HSE06+D3 gives a two-dimensional crystal of H$_3$OBr [R3m, No. 160] (1 layer) (remark: doubtful) a CBM depth below vacuum of 2.13 eV.

DFT-r2SCAN gives a (100) slab of CuNiO$_2$ [C2/m, No. 12] (9.7 Å film) (remark: doubtful) a CBM depth below vacuum of 4.46 eV.